- one Si atom on free-standing pristine monolayer 1H-WSe2, where it lands: r2SCAN+rVV10 (remark: within the noise) harmonic wavenumber of the guest with the sheet held still (2nd highest mode) 61 cm-1, harmonic wavenumber of the guest with the sheet held still (3rd highest mode) 54 cm-1
- single H₂S molecule on free-standing monolayer hexagonal BN with a ten-atom hole made of two fused rings, each of the 8 atoms at its rim capped by one H, TS geometry for translocation, relaxed defect not the same on both sides, one termed the upper side: r2SCAN+rVV10 (remark: within the noise) harmonic wavenumber of the guest with the sheet held still (8th highest mode) 87 cm-1, imaginary wavenumber along the path with the sheet held still 76 cm-1
- one F atom on free-standing single-layer 1H-MoS₂ with an opposite-face S divacancy of minimal separation, saddle-point configuration for penetration: r2SCAN+rVV10 (remark: bonds of the sheet break open) harmonic wavenumber of the guest with the sheet held still (highest mode) 486 cm-1, harmonic wavenumber of the guest with the sheet held still (2nd highest mode) 460 cm-1, harmonic wavenumber of the guest with the sheet held still (3rd highest mode, negative if imaginary) -222 cm-1
- single B atom on suspended monolayer h-BN with a tetravacancy formed by removing one N and its three nearest neighbours, its 6 edge atoms substituted by O, saddle-point configuration for penetration: r2SCAN+rVV10 (remark: the top is that of leaving the landing site, not of the opening itself; changing places with one of the sheet's atoms may be far easier) harmonic wavenumber of the guest with the sheet held still (highest mode) 125 cm-1, harmonic wavenumber of the guest with the sheet held still (2nd highest mode) 112 cm-1, harmonic wavenumber of the guest with the sheet held still (3rd highest mode, negative if imaginary) -100 cm-1